Calculated properties

crystal  method  remark  minimum energy thermochemically required for the reaction at 0 K [eV]
the gas-phase dissociative ionization e⁻ + SiOF(OH) → SiF(OH) + O⁺ + 2 e⁻  CCSD(T)//ωB97X-D3(BJ)  not checked against measurements  18.98
gas-phase ion-pair formation e⁻ + BMeBr2 → BMeBr⁺ + Br⁻ + e⁻  B2GP-PLYP-D3(BJ)//ωB97X-D3(BJ)  not checked against measurements  7.68
Br⁺ fragment ion production via e⁻ + WCl$_{4}$Br → WCl$_{4}$ + Br⁺ + 2e⁻ in the gas phase  B2GP-PLYP-D3(BJ)//ωB97X-D3(BJ)  not checked against measurements  14.00
the gas-phase dissociative ionization e⁻ + TiF4(NH3) → TiF3(NH3)⁺ + F + 2 e⁻  ωB97M-V//ωB97X-D3(BJ)  not checked against measurements  12.61
ion-pair production in the gas phase (e + AlHF$_{2}$ → AlHF⁺ + F⁻ + e)  PBE0-D3(BJ)//ωB97X-D3(BJ)  not checked against measurements  11.14
the gas-phase dissociative ionization e⁻ + AsO2Br → AsO2⁺ + Br + 2 e⁻  CCSD(T)//ωB97X-D3(BJ)  not checked against measurements  12.78
the gas-phase dissociative ionization e⁻ + SnCl2(NMe3) → SnCl(NMe3)⁺ + Cl + 2 e⁻  PBE0-D3(BJ)//ωB97X-D3(BJ)  not checked against measurements  10.06
electron-impact cracking of ReOF$_{2}$ gas to ReF$_{2}$⁺ + O + 2e⁻  r2SCAN-D4//ωB97X-D3(BJ)  not checked against measurements  16.05